Computed values

| Compound | Case | Theory | Remark | Nuclear quadrupole coupling constant C_Q of ¹⁷O [MHz] |
|---|---|---|---|---|
| InGaZnO4 quenched into the amorphous state at 3 K ps⁻¹ | O atom (bonded to 1 Ga and 2 Zn; 3.65 Å from the defect) at an O vacancy (charge 0; the missing O was bonded to 1 In and 2 Ga; nearest metals Ga at 1.5 Å, Ga at 1.7 Å, In at 2.4 Å, In at 3.2 Å and Ga at 3.6 Å) | LAK on r²SCAN geometries | such values missed their lab check; a learned potential made the glass | 4.58 |